Computed values

At the TASK level, a near-interfacial V_O defect (neighbor substitution: 2 Hf → 2 La) in the all-amorphous HfO₂/In₂O₃ heterostructure (5.4 Å from interface 1 on the amorphous HfO₂ side) (remark: one site in one model; shallow levels aren't counted) shows an energetically favored charge state with the Fermi level at the top of the valence band of amorphous In₂O₃ of 2 e and a stable charge state with the Fermi level at the conduction band minimum of a-In₂O₃ of 0.00 e.